## Cd2Zn6S5Te3 [P3m1], Cu substituting for Zn (site 5 of 6), 1 in 18
r2SCAN+D3(BJ)-ATM results
remark: doubtful: it includes the strain energy of another functional's geometry
substitution energy: 0.9 eV

## MnSb2S4 [P-1], Cl substituting for S (site 2 of 4), 1 in 16
DFT-LDA results
remark: not the ground state; doubtful: it includes the strain energy of another functional's geometry
substitution energy: 0.1 eV

## SrSn5Te6 [C2/m], Al substituting for Sn (site 3 of 3), 1 in 15
HSE results
remark: doubtful: it includes the strain energy of another functional's geometry
substitution energy: 0.6 eV

## CaCo₂SiGe [I4mm], Sn_Si defect, 1/5 substitution
MACE-MPA-0 (machine-learned potential) results
substitution energy: 1.3 eV

## Ir4Si5 [P21/m], Sn substituting for Ir (next to 3 Ir and 7 Si), 1 in 16
HSE results
remark: doubtful: it includes the strain energy of another functional's geometry
substitution energy: 4.8 eV

## Ba₃Au₂Zn₂As₄ [P3̄m1], Mg_Au defect, 1/6 substitution
PET-OMat-S+D3(BJ) (machine-learned potential) results
substitution energy: 0.4 eV

## ordered Cd₀.₅Hg₀.₅Se₀.₇₅Te₀.₂₅ [P3m1], P_Se defect (next to 1 Cd and 3 Hg), 1/12 substitution
vdW-DF2 results
remark: doubtful: it includes the strain energy of another functional's geometry
substitution energy: 1.3 eV

## AgBC₄N₄ [P4̄3m], Au_Ag defect, 1/4 substitution
HSE results
remark: doubtful: it includes the strain energy of another functional's geometry
substitution energy: 1.0 eV